| crystal | system | method | remark | result |
|---|---|---|---|---|
| α-cristobalite SiO2(101) with 4.9 single silanols per nm² | reaction O-Hf(C5H5)(NMe2)2* → O-HfH(C5H5)(NMe2)* + MeN=CH2 (β-hydride elimination; following O-H* + HfCp(NMe2)3 → O-Hf(C5H5)(NMe2)2* + HNMe2; the grafted Hf is bonded to one O of the surface), 1.63 nm² cell | ωB97M-V//r2SCAN+rVV10 | not checked against measurements | ΔE_rxn (separated products) 2.29 eV; reaction energy including product desorption, at the best site found 2.26 eV; ΔE_rxn (adsorbed products, before desorption) 1.64 eV; energy of desorption of the gaseous product 0.65 eV |
| bond scission of adsorbed CF3C(O)CC(O)CF2O that gives CF2C(O)CC(CF3)O* and O* on copper (111) | - | r2SCAN+rVV10//rev-vdW-DF2 | not checked against measurements | reaction energy E_rxn, non-interacting separate adsorbates 1.17 eV |